According to optB88-vdW//rev-vdW-DF2, CHCHCCH* → CHCHCC* + H* on Ru(10-15) (remark: the same calculation in rev-vdW-DF2 missed its lab check) has an activation barrier relative to the adsorbed reactant of 0.53 eV.